Calculated properties

Formula & Space group & Theory & Result \\
\hline
Ga1 In5 Mg4 & P$\bar{1}$ & r2SCAN meta-GGA & interband ε2 (0.5 eV) 171; interband ε2 (0.75 eV) 85; interband ε2 (1 eV) 62; interband ε2 (1.25 eV) 45; interband ε2 (1.5 eV) 33; interband ε2 (2 eV) 20 \\
Mg3 Ru2 Sn3 Zn1 & P$\bar{6}$2m & r2SCAN meta-GGA & interband ε2 (0.5 eV) 40; interband ε2 (0.75 eV) 29; interband ε2 (1 eV) 20; interband ε2 (1.25 eV) 20; interband ε2 (1.5 eV) 19; interband ε2 (2 eV) 18 \\
Ca1 Cu1 Rh1 Sr1 & Amm2 & r2SCAN meta-GGA & interband ε2 (0.5 eV) 52; interband ε2 (0.75 eV) 41; interband ε2 (1 eV) 27; interband ε2 (1.25 eV) 20; interband ε2 (1.5 eV) 20; interband ε2 (2 eV) 13 \\
Ni9SnSi2 & P4/mmm & r2SCAN meta-GGA & interband ε2 (0.5 eV) 27; interband ε2 (0.75 eV) 55; interband ε2 (1 eV) 83; interband ε2 (1.25 eV) 68; interband ε2 (1.5 eV) 49; interband ε2 (2 eV) 25 \\
Ni3 P3 Sr2 & Immm & r2SCAN meta-GGA & interband ε2 (3 eV) 7.0; interband ε2 (5 eV) 7.2 \\
Ti3 Zn5 & I4/mmm & r2SCAN meta-GGA & interband ε2 (3 eV) 12; interband ε2 (5 eV) 11 \\
Ag1 Au1 Mg2 & Fm$\bar{3}$m & r2SCAN meta-GGA & interband ε2 (3 eV) 3.5; interband ε2 (5 eV) 3.9 \\
C1 Ca1 Pd1 Rh2 & P4/mmm & r2SCAN meta-GGA & interband ε2 (0.5 eV) 17; interband ε2 (0.75 eV) 34; interband ε2 (1 eV) 29; interband ε2 (1.25 eV) 28; interband ε2 (1.5 eV) 25; interband ε2 (2 eV) 21 \\
Ca3Zn4Ga2 & C2/m & r2SCAN meta-GGA & interband ε2 (0.5 eV) 57; interband ε2 (0.75 eV) 62; interband ε2 (1 eV) 29; interband ε2 (1.25 eV) 25; interband ε2 (1.5 eV) 26; interband ε2 (2 eV) 13 \\
Yb2PtGe6 & Amm2 & r2SCAN meta-GGA & interband ε2 (3 eV) 14; interband ε2 (5 eV) 8.4 \\
Pt2 Y6 Zn1 & Immm & r2SCAN meta-GGA & interband ε2 (3 eV) 8.4; interband ε2 (5 eV) 7.2 \\
C15 titanium diberyllide & - & r2SCAN meta-GGA & interband ε2 (3 eV) 14; interband ε2 (5 eV) 6.5 \\
Ga1 S3 Te4 Y8 & R$\bar{3}$m & r2SCAN+rVV10 & interband ε2 (3 eV) 5.4; interband ε2 (5 eV) 7.9 \\
Rh6 Sc1 W1 & P4/mmm & r2SCAN meta-GGA & interband ε2 (0.5 eV) 49; interband ε2 (0.75 eV) 47; interband ε2 (1 eV) 46; interband ε2 (1.25 eV) 44; interband ε2 (1.5 eV) 49; interband ε2 (2 eV) 45 \\
Mg2IrSn2 & C2/m & r2SCAN meta-GGA & interband ε2 (3 eV) 13; interband ε2 (5 eV) 8.1 \\
Cu1 Pt6 Sn1 & Fm$\bar{3}$m & r2SCAN meta-GGA & interband ε2 (3 eV) 13; interband ε2 (5 eV) 6.6 \\
Al3 Hf1 Ir2 Ni1 Zr2 & Amm2 & r2SCAN meta-GGA & interband ε2 (3 eV) 17; interband ε2 (5 eV) 10 \\
Ge1 In5 Mg6 & P2/m & r2SCAN meta-GGA & interband ε2 (3 eV) 10; interband ε2 (5 eV) 1.6 \\
Ti1 W1 & P2$_1$/m & r2SCAN meta-GGA & interband ε2 (3 eV) 18; interband ε2 (5 eV) 17 \\
Al5 Mn1 Y1 & P4/mmm & r2SCAN meta-GGA & interband ε2 (3 eV) 15; interband ε2 (5 eV) 9.5 \\
Cu4 Si2 Zr1 & P4$_2$/mnm & r2SCAN meta-GGA & interband ε2 (3 eV) 14; interband ε2 (5 eV) 9.5 \\
IrCu2 & P-3m1 & r2SCAN meta-GGA & interband ε2 (0.5 eV) 36; interband ε2 (0.75 eV) 40; interband ε2 (1 eV) 34; interband ε2 (1.25 eV) 29; interband ε2 (1.5 eV) 30; interband ε2 (2 eV) 26 \\
B1 Pt3 & P222$_1$ & r2SCAN meta-GGA & interband ε2 (0.5 eV) 77; interband ε2 (0.75 eV) 48; interband ε2 (1 eV) 32; interband ε2 (1.25 eV) 29; interband ε2 (1.5 eV) 25; interband ε2 (2 eV) 20 \\
YRuZn & Imma & r2SCAN meta-GGA & interband ε2 (3 eV) 13; interband ε2 (5 eV) 5.9 \\
Ge4 Rh6 Sm1 & P$\bar{6}$m2 & r2SCAN meta-GGA & interband ε2 (0.5 eV) 38; interband ε2 (0.75 eV) 43; interband ε2 (1 eV) 35; interband ε2 (1.25 eV) 30; interband ε2 (1.5 eV) 28; interband ε2 (2 eV) 21 \\
Ca3 Pd4 Si2 & C2/m & r2SCAN meta-GGA & interband ε2 (0.5 eV) 57; interband ε2 (0.75 eV) 30; interband ε2 (1 eV) 26; interband ε2 (1.25 eV) 21; interband ε2 (1.5 eV) 19; interband ε2 (2 eV) 8.6 \\
Mo1 Ni3 Pd3 & P6$_3$/m & r2SCAN meta-GGA & interband ε2 (3 eV) 18; interband ε2 (5 eV) 6.4 \\
Ga1 Ge4 La2 Zn3 & P$\bar{4}$m2 & r2SCAN meta-GGA & interband ε2 (0.5 eV) 29; interband ε2 (0.75 eV) 37; interband ε2 (1 eV) 38; interband ε2 (1.25 eV) 32; interband ε2 (1.5 eV) 31; interband ε2 (2 eV) 30 \\
Cu3 Ge1 La1 & Cmcm & r2SCAN meta-GGA & interband ε2 (3 eV) 11; interband ε2 (5 eV) 8.1 \\
Y5Rh4Pd & P4/mmm & r2SCAN meta-GGA & interband ε2 (3 eV) 8.4; interband ε2 (5 eV) 8.6 \\
B1 Sb1 Ta2 & P6$_3$/mmc & r2SCAN meta-GGA & interband ε2 (3 eV) 15; interband ε2 (5 eV) 14 \\
Ga1 Ge4 Ni2 Y4 & C2/m & r2SCAN meta-GGA & interband ε2 (0.5 eV) 33; interband ε2 (0.75 eV) 33; interband ε2 (1 eV) 28; interband ε2 (1.25 eV) 27; interband ε2 (1.5 eV) 24; interband ε2 (2 eV) 20 \\